| Crystal | Space group | Case | Method | Remark | Result |
|---|---|---|---|---|---|
| (110) cubic MgZrIrAl surface | F-43m | thickness t = 6.8 Å | GGA-PBEsol | - | E_vac − EF 3.83 eV |
| cubic Ti6Al2N | Fm-3m | Zr_Ti, 1 of 24 replaced | HSE | doubtful: the cells may differ in a second way, such as a distortion that only some of them made, so their differences needn't come from the stated change | DOS within ~0.4 eV of EF 0.619 states/eV per atom |
| trigonal CaMg2AsSb | P3m1 | neutral Ca_Mg (4-fold site), 45-atom supercell, referenced to the pure elements | LAK | doubtful: it includes the strain energy of another functional's geometry | defect formation enthalpy ΔHf -0.06 eV |
| MgZn4O5 | I4/mmm | - | GGA-PBEsol | doubtful: it relaxed to a cell whose proportions differ from the given one's by over 8% | average volume per atom 9.7 Å3/atom |
| hexagonal LaGa3 | P6_3/mmc | - | rMS-RPBEl | - | DOS within ~0.4 eV of EF 0.302 states/eV per atom |
| SrAuP | P-6m2 | (11-20) surface, 4.3 Å film | r²SCAN | - | average nearest-neighbor distance 2.602 Å; film thickness t from the outermost nuclear positions 2.122 Å; minimum interatomic distance 2.371 Å |
| WPt2 | - | (010) film, about 8 Å thick, with Au for the outermost Pt | MS0 | - | DOS within ~0.2 eV of EF 0.869 states/eV per atom |
| La6IrTe2 | P31m | - | r2SCAN+D3(BJ) | - | DOS within ~0.4 eV of EF 0.953 states/eV per atom |
| tetragonal TaNb4Cu4Si4 | I4/m | - | LDA | - | DOS within ~0.4 eV of EF 0.329 states/eV per atom |
| Hf5NbRh4 | P4/mmm | (110) surface, 7.0 Å film | r²SCAN | - | E_vac − EF 4.14 eV |
| Ti2AgAl3 | P3m1 | (11-20) surface, 7.3 Å film | r²SCAN | - | average nearest-neighbor distance 2.721 Å; film thickness t from the outermost nuclear positions 5.781 Å; minimum interatomic distance 2.660 Å |
| triclinic K2BaCd2Te4 | P-1 | Hg_Cd, 1 of 6 replaced | rMS-RPBEl | doubtful: it includes the strain energy of another functional's geometry | substitution energy 0.52 eV |
| chalcopyrite CuGaTe2 | - | Mo_Ga, 1 of 10 replaced | PBEsol+DMFT | - | largest long-lived d-shell local moment in the paramagnetic state 1.136 μ_B; largest instantaneous d-shell magnetic moment 1.909 μ_B |
| monoclinic V2O5 | Cc | neutral Vac_O (site 3 of 5), 28 atoms per supercell | SCAN+rVV10 | - | total magnetic moment per cell 2 μ_B; largest atomic spin magnetic moment 0.823 μ_B |
| triclinic Cu3AgPb2Te6 | P1 | - | AM05 | - | DOS within ~0.4 eV of EF 0.523 states/eV per atom |
| monoclinic ThZr2O6 | C2/m | - | SevenNet-0 (machine-learned potential) | - | average volume per atom 15.1 Å3/atom |
| (001) tetragonal Ag4TeO5 surface | I4/m | thickness t = 7.8 Å | GGA-PBEsol | - | valence band maximum below the vacuum level 5.49 eV |
| CaZnP | C2/m | (001) surface, 12.5 Å film | HSE | - | average nearest-neighbor distance 2.620 Å; film thickness t from the outermost nuclear positions 9.974 Å; minimum interatomic distance 2.482 Å |
| hexagonal ScPd6Pb2 | P-62m | - | HISS | - | calculated band gap 0.00 eV |
| cubic FrRbMnF6 | F-43m | - | GGA-PBEsol | - | lowest ω_opt(Γ) (< 0 if imaginary) 48.17 1/cm |
| (110) orthorhombic Si4C3Ge surface | Pmc2_1 | thickness t = 8.6 Å | GGA-PBEsol | - | valence band maximum below the vacuum level 5.26 eV |
| orthorhombic Rb4Zn2PbSn | Amm2 | neutral V_Rb (site 1 of 2), 32 atoms per supercell | PBE0 | - | calculated largest gap near EF 0.573 eV; largest atomic spin magnetic moment 0.069 μ_B |
| tetragonal RbAgC2 | P4/mmm | Cs_Rb, 1 of 8 replaced | GGA-PBEsol | - | substitution energy 0.00 eV |
| monoclinic KTaO3 | C2/m | neutral Li_i, 30-atom supercell, referenced to the pure elements | MACE-MPA-0 (machine-learned potential) | - | defect formation enthalpy ΔHf -0.16 eV |
| trigonal Ga6Se5S | P3m1 | - | LDA | - | calculated largest gap near EF 0.796 eV; calculated occupied-unoccupied gap 0.796 eV |
| monoclinic CaWO4 | C2/c | Zr_Ca, 1 of 4 replaced | r²SCAN | - | a-axis lattice constant 7.546 Å; lattice parameter b 11.02 Å; unit-cell edge length c 5.266 Å; average bond length at the dopant site (8 nearest neighbors) 2.247 Å; relative change in volume per atom -7.032 % |
| Sr9In3O2 | P-3 | Pb substituting for In (site 1 of 2), 1 in 9 | WC | doubtful: it includes the strain energy of another functional's geometry | substitution energy -0.82 eV |
| Sr3As2 | Immm | - | sX-LDA | - | calculated band gap 0.33 eV |
| tetragonal Pd6NiCu | P4/mmm | neutral Ni_Pd (next to 2 Cu, 2 Ni and 8 Pd), 32-atom supercell, referenced to the pure elements | MACE-MPA-0 (machine-learned potential) | - | defect formation enthalpy ΔHf 0.19 eV |
| Ti4MnIr | P4/mmm | Co substituting for Ir, 1 in 4 | GGA-PBEsol | - | substitution energy 1.17 eV |
| (11-20) rhombohedral MgTi3O6 surface | R-3 | thickness t = 7.7 Å | HSE | - | valence band maximum below the vacuum level 4.64 eV |
| tetragonal FeIr7 | I4/mmm | Mn_Fe, 1 of 4 replaced | r²SCAN | doubtful: it includes the strain energy of another functional's geometry | substitution energy -0.68 eV |